Calculated properties

- NiRu3Y4, (100) slab, slab thickness ca. 7 Å, Miller indices {110} referred to the underlying cubic lattice: DFT-PBEsol workfunction 3.84 eV
- CaCu2As2 (space group P-3m1), (11-20) surface, 6.0 Å film: DFT-PBEsol workfunction 4.28 eV
- La4YSn3 (space group I4/mcm), (100) surface, 12.4 Å film: r²SCAN+SOC workfunction 3.14 eV
- AgZr2Sc6, (10-10) slab, ~15 Å thick, indexed on the ordered crystal's axes, outermost Sc replaced by Hf: HSEsol workfunction 3.89 eV
- Zr2CrZn (space group P4/mmm), (110) surface, 4.6 Å film: r²SCAN+rVV10 workfunction 4.28 eV
- CaYSeS (space group R3m), (11-20) surface, 4.0 Å film: DFT (LDA) workfunction 2.88 eV
- ScNiAl2, (001) film, about 13 Å thick, with Sn for the outermost Al: DFT-HSE06 workfunction 4.62 eV
- ordered Hf0.4Zr0.4Ti0.2N(110) (space group No. 107), 4.5 Å slab: DFT-HSE06 workfunction 2.59 eV
- ZrSc4Mg(110) (space group No. 123), 11.3 Å slab: DFT-HSE06 workfunction 2.98 eV
- CoPt3 (space group P4/mmm), (110) surface, 7.7 Å film: mTASK workfunction 4.90 eV
- CuNiZr4(100) (space group No. 97), 6.5 Å slab: DFT-r2SCAN workfunction 3.15 eV
- Pd5Se(010) (space group No. 12), 4.3 Å slab: DFT (LDA) workfunction 5.19 eV
- CoSn (space group P63/mmc), (10-10) surface, 13.3 Å film: DFT-r2SCAN workfunction 4.31 eV
- PtRh, (10-11) slab, ~9 Å thick ({533} of the parent cubic lattice), outermost Pt replaced by Ni: DFT-HSE06 (remark: doubtful) workfunction 4.66 eV
- Zn2PdBa(001) (space group No. 63), 11.3 Å slab: DFT-r2SCAN workfunction 3.46 eV
- Sn2Te2Se (space group No. 166), isolated sheet, 1-layer: rVV10 workfunction 5.08 eV